formula; system; theory; remark; result
reaction Co(EtCp)2* → Co(cyclo[C(CHCH3)CHCHCHCH])(EtCp)* + H* on Si-terminated CoSi2(111) precovered with 16.1 Si per nm²; 1.49 nm² cell; harmonic transition-state theory on r²SCAN+rVV10//rev-vdW-DF2; "the same calculation in rev-vdW-DF2 missed its lab check on clean surfaces' barriers; may be too fast, as any rise to the separated fragments isn't counted"; "log10 of the forward rate coefficient in s⁻¹ at 200 °C 2.1; log10 of the forward rate coefficient in s⁻¹ at 300 °C 4.0; log10 of the forward rate coefficient in s⁻¹ at 400 °C 5.3; log10 of the reactive uptake coefficient per gas-surface collision at T = 300 °C -1.2"
Ru(CO)5* dissociation into Ru(CO)4* and CO* on O-precovered Ru(0001) (10.1 O/nm²); 1.59 nm² cell; harmonic transition-state theory on rev-vdW-DF2; "this method missed its lab check on clean surfaces' barriers; an adsorbed state may be short-lived; may be too fast, as any rise to the separated fragments isn't counted"; "log10 of the forward rate coefficient in s⁻¹ at 200 °C 12.9; log10 of the forward rate coefficient in s⁻¹ at 300 °C 12.9; log10 of the forward rate coefficient in s⁻¹ at 400 °C 12.8"
Al(CH2CHCH2)(C2H5)(ads) → Al(C2H5)(ads) + CH2CHCH2(ads) on Ni2Al3(10-11) with Al termination; -; harmonic transition-state theory on rev-vdW-DF2; "this method missed its lab check on barriers; the saddle has no imaginary mode on a rigid slab"; "log10 of the forward rate coefficient in s⁻¹ at 200 °C 12.1; log10 of the forward rate coefficient in s⁻¹ at 300 °C 12.2; log10 of the forward rate coefficient in s⁻¹ at 400 °C 12.3; 300 °C reverse rate constant per site at unit coverages, log10(k/s⁻¹) 7.4"
reaction IrCp(CO)2* → Ir(cyclo[CCHCHCHCH])(CO)2* + H* on Ir(100); -; harmonic transition-state theory on rev-vdW-DF2; "this method missed its lab check on barriers; an adsorbate's ring lies on the surface, and has nearly left its metal; it probably has a faster way to split"; "log10 of the forward rate coefficient in s⁻¹ at 200 °C 6.8; log10 of the forward rate coefficient in s⁻¹ at 300 °C 7.9; log10 of the forward rate coefficient in s⁻¹ at 400 °C 8.7; 300 °C reverse rate constant per site at unit coverages, log10(k/s⁻¹) 1.0"
the reaction Al(CH3)3* → Al(CH3)2* + CH3* on Al-terminated γ-TiAl(110) precovered with 4.4 N(CH3)2 per nm²; 1.37 nm² cell; harmonic transition-state theory on r²SCAN+rVV10//rev-vdW-DF2; "the same calculation in rev-vdW-DF2 missed its lab check on clean surfaces' barriers; an adsorbed state may be short-lived; it may split as it lands; the saddle has no imaginary mode on a rigid slab; the layer rearranges into a higher form than its reference, and a lower one may exist; the slab's lower magnetic state isn't used"; "log10 of the forward rate coefficient in s⁻¹ at 200 °C -4.6; log10 of the forward rate coefficient in s⁻¹ at 300 °C -2.2; log10 of the forward rate coefficient in s⁻¹ at 400 °C -0.5"
cyclo[CCH2CH2CHCCHCH2CH](ads) + O(ads) → cyclo[CCHCH2CHCCHCH2CH](ads) + OH(ads) on Pt(111); -; harmonic transition-state theory on RPBE//rev-vdW-DF2; -; "base-10 logarithm of the per-site forward rate constant in s⁻¹ at 200 °C and unit coverages -0.5; base-10 logarithm of the per-site forward rate constant in s⁻¹ at 300 °C and unit coverages 2.0; base-10 logarithm of the per-site forward rate constant in s⁻¹ at 400 °C and unit coverages 3.7; 300 °C reverse rate constant per site at unit coverages, log10(k/s⁻¹) 1.5"
reaction SiH3N(CH3)2* → N(CH3)2* + SiH3* on Si-terminated tetragonal WSi2(112) precovered with 4.0 N(CH3)2 per nm²; 1.24 nm² cell; harmonic transition-state theory on RPBE//rev-vdW-DF2; "only an estimate, as no saddle converged; may be too fast, as any rise to the separated fragments isn't counted; the reactant is unbound in this method, so this means little"; "log10 of the forward rate coefficient in s⁻¹ at 200 °C -24.6; log10 of the forward rate coefficient in s⁻¹ at 300 °C -18.5; log10 of the forward rate coefficient in s⁻¹ at 400 °C -14.3"
reaction Rh(EtCp)(cod)* → Rh(cyclo[CH2CH2CHCHCH2CHCHCH])(EtCp)* + H* on Rh(211) precovered with 7.9 O per nm²; 1.78 nm² cell, cod: 1,5-cyclooctadiene; harmonic transition-state theory on optB88-vdW//rev-vdW-DF2; "the same calculation in rev-vdW-DF2 missed its lab check on clean surfaces' barriers; the layer rearranges into a higher form than its reference, and a lower one may exist; may be too fast, as any rise to the separated fragments isn't counted"; "log10 of the forward rate coefficient in s⁻¹ at 200 °C -0.1; log10 of the forward rate coefficient in s⁻¹ at 300 °C 2.0; log10 of the forward rate coefficient in s⁻¹ at 400 °C 3.5; log10 of the reactive sticking coefficient at 300 °C, neglecting site blocking by the layer -0.8"
reaction Mo(C6H6)* → Mo(cyclo[CCHCHCHCHCH])* + H* on Mo(321); -; harmonic transition-state theory on optB88-vdW//rev-vdW-DF2; "the same calculation in rev-vdW-DF2 missed its lab check on barriers; an adsorbate's ring lies on the surface, and has nearly left its metal; the barrier may be too low, as DFT didn't follow the whole path"; "log10 of the forward rate coefficient in s⁻¹ at 200 °C 6.4; log10 of the forward rate coefficient in s⁻¹ at 300 °C 7.6; log10 of the forward rate coefficient in s⁻¹ at 400 °C 8.5; 300 °C reverse rate constant per site at unit coverages, log10(k/s⁻¹) 3.3"
reaction Al(iPr-amd)(C2H5)2* → Al(C2H5)2* + iPr-amd* on Al/Cu-terminated η2-CuAl(001) (axes b < c < a); iPr-amd: N,N'-diisopropylacetamidinate; harmonic transition-state theory on r²SCAN+rVV10//rev-vdW-DF2; the same calculation in rev-vdW-DF2 missed its lab check on barriers; "log10 of the forward rate coefficient in s⁻¹ at 200 °C 13.0; log10 of the forward rate coefficient in s⁻¹ at 300 °C 13.1; log10 of the forward rate coefficient in s⁻¹ at 400 °C 13.1; 300 °C reverse rate constant per site at unit coverages, log10(k/s⁻¹) 4.7; log10 of the reactive uptake coefficient per gas-surface collision at T = 300 °C 0.0"
Si2Cl6 decomposition (Si2Cl6* → 2 SiCl3*) on Ni/Si-terminated NiSi(111) predosed with 1.7 CH2CHCH2 per nm²; 1.16 nm² cell; harmonic transition-state theory on rev-vdW-DF2; "this method missed its lab check on clean surfaces' barriers; the layer rearranges into a higher form than its reference, and a lower one may exist; DFT didn't follow the whole path; may be too fast, as any rise to the separated fragments isn't counted"; "log10 of the forward rate coefficient in s⁻¹ at 200 °C 0.2; log10 of the forward rate coefficient in s⁻¹ at 300 °C 2.3; log10 of the forward rate coefficient in s⁻¹ at 400 °C 3.7; log10 of the reactive sticking coefficient at 300 °C, neglecting site blocking by the layer -9.7"
reaction ZrCpCl3* + SiH3* → ZrCpCl2* + SiH3Cl* on Si-terminated ZrSi2(021) (axes c < a < b); -; harmonic transition-state theory on r²SCAN+rVV10//rev-vdW-DF2; the same calculation in rev-vdW-DF2 missed its lab check on barriers; "base-10 logarithm of the per-site forward rate constant in s⁻¹ at 200 °C and unit coverages 0.1; base-10 logarithm of the per-site forward rate constant in s⁻¹ at 300 °C and unit coverages 2.2; base-10 logarithm of the per-site forward rate constant in s⁻¹ at 400 °C and unit coverages 3.7; 300 °C reverse rate constant per site at unit coverages, log10(k/s⁻¹) 7.1"
Al(C2H5)3* → Al(C2H5)2* + C2H5* over IrAl(110) terminated by Al and Ir, PF3 precoverage 2.9 nm⁻²; 1.02 nm² cell; harmonic transition-state theory on optB88-vdW//rev-vdW-DF2; "the same calculation in rev-vdW-DF2 missed its lab check on clean surfaces' barriers; a bond is so stretched that an adsorbate may be little more than its pieces; an adsorbed state may be short-lived; it may split as it lands; the barrier may be far too high, as the path may not begin at the reactant's lowest pose; the saddle has no imaginary mode on a rigid slab; may be too fast, as any rise to the separated fragments isn't counted"; "log10 of the forward rate coefficient in s⁻¹ at 200 °C 8.9; log10 of the forward rate coefficient in s⁻¹ at 300 °C 9.5; log10 of the forward rate coefficient in s⁻¹ at 400 °C 10.0"
the reaction Al(N(CH3)2)F* → AlF* + N(CH3)2* on Al-terminated NiAl(100); -; harmonic transition-state theory on rev-vdW-DF2; this method missed its lab check on barriers; "log10 of the forward rate coefficient in s⁻¹ at 200 °C 4.9; log10 of the forward rate coefficient in s⁻¹ at 300 °C 6.4; log10 of the forward rate coefficient in s⁻¹ at 400 °C 7.4; 300 °C reverse rate constant per site at unit coverages, log10(k/s⁻¹) 4.9"
the reaction Al(CH3)2* + RuCl2(CO)3* → Al(CH3)2Cl* + RuCl(CO)3* on Al/Ru-terminated RuAl(110); -; harmonic transition-state theory on RPBE//rev-vdW-DF2; "the saddle is only one stage's, and another may be higher; the barrier may be too low, as DFT didn't follow the whole path; the barrier may be far too high, as the path may not begin at the reactant's lowest pose; DFT didn't follow the whole path"; "base-10 logarithm of the per-site forward rate constant in s⁻¹ at 200 °C and unit coverages -14.7; base-10 logarithm of the per-site forward rate constant in s⁻¹ at 300 °C and unit coverages -10.2; base-10 logarithm of the per-site forward rate constant in s⁻¹ at 400 °C and unit coverages -7.0; 300 °C reverse rate constant per site at unit coverages, log10(k/s⁻¹) -13.4"
the reaction SiH2I2* → SiH2I* + I* on Si-terminated tetragonal MoSi2(112) precovered with 1.8 C6H6 per nm²; 1.65 nm² cell; harmonic transition-state theory on optB88-vdW//rev-vdW-DF2; the same calculation in rev-vdW-DF2 missed its lab check on clean surfaces' barriers; "log10 of the forward rate coefficient in s⁻¹ at 200 °C 8.4; log10 of the forward rate coefficient in s⁻¹ at 300 °C 9.1; log10 of the forward rate coefficient in s⁻¹ at 400 °C 9.6; log10 of the reactive sticking coefficient at 300 °C, neglecting site blocking by the layer -0.6"
elementary step Co(CH2CHCH2)(CO)3* → Co(CH2CHCH2)(CO)2* + CO* on CoSi(100) (Co/Si termination) precovered with 6.4 Cl per nm²; 1.56 nm² cell; harmonic transition-state theory on optB88-vdW//rev-vdW-DF2; "the same calculation in rev-vdW-DF2 missed its lab check on clean surfaces' barriers; the surface itself rearranges; the layer rearranges into a higher form than its reference, and a lower one may exist; the barrier may be too high, as the path starts above the reactants' lowest state; the saddle has no imaginary mode on a rigid slab; may be too fast, as any rise to the separated fragments isn't counted"; "log10 of the forward rate coefficient in s⁻¹ at 200 °C 2.7; log10 of the forward rate coefficient in s⁻¹ at 300 °C 4.5; log10 of the forward rate coefficient in s⁻¹ at 400 °C 5.8"
NbBr5* → NbBr4* + Br* on Nb-precovered, Si-terminated NbSi2(10-12) (16.9 Nb/nm²); 1.53 nm² cell; harmonic transition-state theory on RPBE//rev-vdW-DF2; "the surface itself rearranges; a bond is so stretched that an adsorbate may be little more than its pieces; the layer rearranges into a lower form than its reference; an adsorbed state may be short-lived; it may split as it lands; counts from the reactant's rearranged layer; the layer is metastable; only an estimate, as no saddle converged; may be too fast, as any rise to the separated fragments isn't counted"; "log10 of the forward rate coefficient in s⁻¹ at 200 °C 10.6; log10 of the forward rate coefficient in s⁻¹ at 300 °C 10.9; log10 of the forward rate coefficient in s⁻¹ at 400 °C 11.1"
the reaction Al(N(CH3)2)3Br* → Al(N(CH3)2)3* + Br* on Al-terminated D023-ZrAl3(110); -; harmonic transition-state theory on optB88-vdW//rev-vdW-DF2; the same calculation in rev-vdW-DF2 missed its lab check on barriers; "log10 of the forward rate coefficient in s⁻¹ at 200 °C 7.1; log10 of the forward rate coefficient in s⁻¹ at 300 °C 8.3; log10 of the forward rate coefficient in s⁻¹ at 400 °C 9.1; 300 °C reverse rate constant per site at unit coverages, log10(k/s⁻¹) 2.8"
SiH2I2* → SiHI2* + H* on Br-precovered, Si-terminated Mo3Si(110) (7.4 Br/nm²); 1.35 nm² cell; harmonic transition-state theory on RPBE//rev-vdW-DF2; "the layer rearranges into a higher form than its reference, and a lower one may exist; only an estimate, as no saddle converged; the reactant is unbound in this method, so this means little"; "log10 of the forward rate coefficient in s⁻¹ at 200 °C -8.6; log10 of the forward rate coefficient in s⁻¹ at 300 °C -4.9; log10 of the forward rate coefficient in s⁻¹ at 400 °C -2.3"
AlCl3* → AlCl2* + Cl* on Br-precovered, Al-terminated Al3Ti(110) (8.6 Br/nm²); 1.4 nm² cell; harmonic transition-state theory on r²SCAN+rVV10//rev-vdW-DF2; "the same calculation in rev-vdW-DF2 missed its lab check on clean surfaces' barriers; the surface itself rearranges; the layer has a lower arrangement that the search missed; the layer rearranges into a higher form than its reference, and a lower one may exist; may include a further rebuilding of the surface; only an estimate, as no saddle converged; may be too fast, as any rise to the separated fragments isn't counted"; "log10 of the forward rate coefficient in s⁻¹ at 200 °C -1.7; log10 of the forward rate coefficient in s⁻¹ at 300 °C 0.6; log10 of the forward rate coefficient in s⁻¹ at 400 °C 2.3"